DFT results

Compound; Symmetry; System; Functional; Remark; Result; measured
AlIr2Ti; Fm-3m; -; DFT (PBEsol); doubtful: the cell is unstable against strain in DFT; "elastic constant C11 12.66 GPa; elastic constant C12 361.1 GPa; elastic constant C44 114.2 GPa"; -
WCu5Si4; P4/mmm; -; r2SCAN meta-GGA; doubtful: the cell is unstable against strain in DFT; "elastic constant C11 118.6 GPa; elastic constant C12 198.8 GPa; elastic constant C13 116.4 GPa; elastic constant C33 263.8 GPa; elastic constant C44 32.51 GPa"; -
SnBa6O8; Fm-3m; -; DFT (PBEsol); doubtful: two programs disagree under PBEsol; elastic constant C11 136.4 GPa; -
PtAgCsF6; P312; in the RbAgPtF6 lattice; PET-MAD-S 1.6 (machine-learned potential); -; "elastic constant C11 -20.23 GPa; elastic constant C12 119.9 GPa; elastic constant C13 31.62 GPa; elastic constant C33 28.06 GPa; elastic constant C44 14.00 GPa"; -
TaYN2O; P4mm; -; BEEF-vdW; -; "elastic constant C11 213.1 GPa; elastic constant C12 97.02 GPa; elastic constant C13 66.96 GPa; elastic constant C33 59.67 GPa; elastic constant C44 -39.93 GPa"; -
Al2Co; I4/mmm; -; r2SCAN meta-GGA; doubtful: differences from other cells or methods may come from unequal k-meshes, smearings or other settings; "elastic constant C11 190.7 GPa; elastic constant C12 166.5 GPa; elastic constant C13 121.7 GPa; elastic constant C33 222.7 GPa; elastic constant C44 158.6 GPa"; -
ULi4Na2O6; P-3m1; -; MACE-MPA-0 (machine-learned potential); -; "elastic constant C11 107.9 GPa; elastic constant C12 33.53 GPa; elastic constant C13 -9.25 GPa; elastic constant C33 89.58 GPa; elastic constant C44 -72.11 GPa"; -
SnInCsF6; P312; -; SevenNet-l3i5 (machine-learned potential); -; "elastic constant C11 24.64 GPa; elastic constant C12 39.61 GPa; elastic constant C13 11.63 GPa; elastic constant C33 12.79 GPa; elastic constant C44 5.35 GPa"; -
Co5Y2As2; P4/mmm; -; r2SCAN meta-GGA; doubtful; "elastic constant C11 155.2 GPa; elastic constant C12 41.27 GPa; elastic constant C13 96.71 GPa; elastic constant C33 113.0 GPa; elastic constant C44 49.08 GPa; orbital moment of the most magnetic element 0.042 μB"; -
indium; I4/mmm; -; DFT (PBEsol); doubtful: the cell's symmetry or starting geometry may have kept it from a lower structure; "elastic constant C11 55.36 GPa; elastic constant C12 40.20 GPa; elastic constant C13 44.60 GPa; elastic constant C33 50.10 GPa; elastic constant C44 11.91 GPa"; C11 = 44.5 GPa (single crystal, 293 K), C12 = 40.1 GPa (body-centered tetragonal, single crystal, 298 K, adiabatic), C13 = 41.51 GPa (bct, single crystal, 300 K), C33 = 45.15 GPa (bct, single crystal, 300 K), C44 = 6.55 GPa (single crystal, 293 K)
Zn5Cu; P4/mmm; -; DFT (PBEsol); doubtful: the cell is unstable against strain in DFT; "elastic constant C11 86.53 GPa; elastic constant C12 123.5 GPa; elastic constant C13 86.81 GPa; elastic constant C33 109.2 GPa; elastic constant C44 -16.11 GPa"; -
FeCs2H4; I4/mmm; -; SevenNet-0 (machine-learned potential); -; "elastic constant C11 11.36 GPa; elastic constant C12 4.31 GPa; elastic constant C13 6.13 GPa; elastic constant C33 16.76 GPa; elastic constant C44 -6.40 GPa"; -
Cu3NS4; I-42m; -; PET-OMat-S (machine-learned potential); -; "elastic constant C11 123.7 GPa; elastic constant C12 72.03 GPa; elastic constant C13 71.12 GPa; elastic constant C33 102.8 GPa; elastic constant C44 -56.20 GPa"; -
HfSi3C2Ge2; P-4m2; -; SevenNet-l3i5 (machine-learned potential); -; "elastic constant C11 180.5 GPa; elastic constant C12 62.39 GPa; elastic constant C13 106.5 GPa; elastic constant C33 249.3 GPa; elastic constant C44 -146.5 GPa"; -
SnSr2GeP4; I-4; -; MACE-MPA-0 (machine-learned potential); doubtful: the cell is unstable against strain in DFT; "elastic constant C11 110.1 GPa; elastic constant C12 55.70 GPa; elastic constant C13 36.04 GPa; elastic constant C33 49.65 GPa; elastic constant C44 11.67 GPa"; -
IrSi2; Fm-3m; in the CoSi2 lattice; SevenNet-0 (machine-learned potential); -; "elastic constant C11 352.8 GPa; elastic constant C12 394.8 GPa; elastic constant C44 -5.55 GPa"; -
Ti2N2O; P-3m1; -; MACE-MPA-0 (machine-learned potential); doubtful: the cell is unstable against strain in DFT; "elastic constant C11 331.1 GPa; elastic constant C12 197.0 GPa; elastic constant C13 150.6 GPa; elastic constant C33 278.4 GPa; elastic constant C44 57.08 GPa"; -
lutetium tantalate; I41/a; -; PET-OMat-S (machine-learned potential); -; "elastic constant C11 267.8 GPa; elastic constant C12 133.6 GPa; elastic constant C13 66.70 GPa; elastic constant C33 217.8 GPa; elastic constant C44 22.55 GPa"; -
RhMgSr2O6; R-3; -; SevenNet-l3i5 (machine-learned potential); -; "elastic constant C11 142.6 GPa; elastic constant C12 147.6 GPa; elastic constant C13 89.31 GPa; elastic constant C33 192.0 GPa; elastic constant C44 39.11 GPa"; -
Ga4Pt2CoCa; R-3m; -; SevenNet-0 (machine-learned potential); -; "elastic constant C11 139.0 GPa; elastic constant C12 109.1 GPa; elastic constant C13 59.40 GPa; elastic constant C33 91.57 GPa; elastic constant C44 -5.22 GPa"; -
CaTeSe2; P4mm; -; BEEF-vdW; -; "elastic constant C11 92.78 GPa; elastic constant C12 54.10 GPa; elastic constant C13 1.07 GPa; elastic constant C33 65.36 GPa; elastic constant C44 -10.66 GPa"; -
AgBSi4N4; P-43m; -; BLYP; doubtful: the cell is unstable against strain in DFT; "elastic constant C11 28.95 GPa; elastic constant C12 28.08 GPa; elastic constant C44 -11.57 GPa"; -
IrIn6TeSe; P-62c; -; PET-MAD-S 1.6 (machine-learned potential); -; "elastic constant C11 40.72 GPa; elastic constant C12 92.03 GPa; elastic constant C13 38.84 GPa; elastic constant C33 77.53 GPa; elastic constant C44 13.38 GPa"; -
HgSrAs; P-6m2; -; HSE06 hybrid DFT; doubtful: the cell is unstable against strain in DFT; "elastic constant C11 35.33 GPa; elastic constant C12 94.79 GPa; elastic constant C13 16.27 GPa; elastic constant C33 62.56 GPa; elastic constant C44 21.57 GPa"; -